Calculated properties

We ran r²SCAN+DMFT at 600 K, paramagnetic on defect chalcopyrite Ga2MnSe4 (double counting: following, kelvin: 600) and found that its largest long-time local moment (z component, paramagnetic DMFT) is 4.79 μB and its maximum root-mean-square z component of the instantaneous local moment in DMFT is 4.81 μB.